DFT results

near-interface O interstitial in the m-HfO₂(001)/a-SiO₂ stack, 5.1 Å into the monoclinic HfO2 from interface 2, bonded to 3 Hf + 1 O at charge +2, bonded to 3 Hf at charge -2
functional: DFT-r2SCAN
remark: one site in one model; the defect moves or rebonds away from this site; not converged with the cell's size; the same calculation in HSE06 missed its lab check
disproportionation energy U_eff for 2 D^q → D^(q+1) + D^(q−1), q = +1: -0.07 eV

interstitial H near the orthorhombic Hf₀.₅Zr₀.₅O₂(100)/amorphous Al₂O₃ interface, at a depth of 6.4 Å inside orthorhombic Hf₀.₅Zr₀.₅O₂ measured from interface 1, with 1 O bond(s) in the +1 charge state and 1 Hf plus 2 Zr bonds in the -1 charge state
functional: HISS
remark: one site in one model; the H stays a proton, with its electrons on the stack's own atoms; the same calculation in HSE06 missed its lab check
disproportionation energy U_eff for 2 D^q → D^(q+1) + D^(q−1), q = 0: -2.78 eV

an N vacancy near the interface of SiO2 on the polar faces of GaN, 3.2 Å into the GaN from interface 2, the N face, (000-1), of GaN against SiO2, at a site bonded to 4 Ga
functional: TASK
remark: one site in one model; the same calculation in HSE06 missed its lab check
disproportionation energy U_eff for 2 D^q → D^(q+1) + D^(q−1), q = 0: -0.12 eV

As-for-Ga substitution near the interface of Al₂O₃ with As-terminated In₀.₅Ga₀.₅As(001), 5.4 Å into In₀.₅Ga₀.₅As from interface 2, lower As-terminated (001) In₀.₅Ga₀.₅As against Al₂O₃, site bonded to 4 As
functional: DFT-HSE06
remark: one site in one model; not converged with the cell's size; this method missed its lab check
disproportionation energy U_eff for 2 D^q → D^(q+1) + D^(q−1), q = -1: -0.45 eV